Computed values

## Ti$_3$TaCo$_{12}$ in No. 166
LDA results
lattice constant a: 4.964 Å
lattice constant c: 24.30 Å
density: 9.915 g/cm³
mean distance to the nearest neighbour: 2.467 Å